Computed values

With ωB97X-D3(BJ), we obtain for gaseous Zn(OH)2⁺ (doublet, cation of: dihydroxozinc) a shortest distance from the central zinc atom to a ligand oxygen atom of 1.729 angstrom, a max. central atom-ligand distance d(Zn-O) of 1.893 angstrom and an O–Zn–O interatomic angle of 175 degrees.

Calculations on gaseous Zn(OH)(acac)⁻ (doublet, anion of: (acetylacetonato)(hydroxo)zinc) with ωB97X-D3(BJ) yield a shortest distance from the central zinc atom to a ligand oxygen atom of 1.859 angstrom, a max. central atom-ligand distance d(Zn-O) of 1.909 angstrom, a smallest angle subtended at zinc by two bonded oxygen atoms of 105 degrees and a largest oxygen–zinc–oxygen bond angle of 130 degrees.

With r2SCAN meta-GGA, we obtain for ZnO (P63mc) (wurtzite structure, in shear on (11-20) along [0001], other stresses relaxed) (remark: past the first instability in r2SCAN) a min. Zn-O distance at max. stress (neighbors defined at zero strain) of 1.95 angstrom and a maximum Zn–O bond length at peak stress (bonds as defined in the unstrained crystal) of 2.01 angstrom.

With ωB97X-D3(BJ), we obtain for gaseous Zn(OEt)2⁻ (doublet, anion of: diethoxozinc) a shortest distance from the central zinc atom to a ligand oxygen atom of 1.907 angstrom, a max. central atom-ligand distance d(Zn-O) of 1.916 angstrom and an O–Zn–O interatomic angle of 114 degrees.

Calculations on gaseous Zn(acac)2(NCMe) (NCMe: acetonitrile, acac: acetylacetonato) with PBE0-D3(BJ) yield a smallest Zn-O interatomic distance, central atom to ligand of 1.932 angstrom, a longest Zn–O distance from central atom to ligand of 1.950 angstrom, a central-atom-to-ligand Zn-N distance of 4.992 angstrom, an intrinsic atomic orbital charge on the central Zn of 1.53 e and an atoms-in-molecules (AIM) charge of the central Zn atom of 1.38 e.

Calculations on gaseous Zn(acac)2⁻ (doublet, anion of: bis(acetylacetonato)zinc) with ωB97X-D3(BJ) yield a shortest distance from the central zinc atom to a ligand oxygen atom of 1.903 angstrom, a max. central atom-ligand distance d(Zn-O) of 2.033 angstrom, a smallest angle subtended at zinc by two bonded oxygen atoms of 90 degrees and a largest oxygen–zinc–oxygen bond angle of 115 degrees.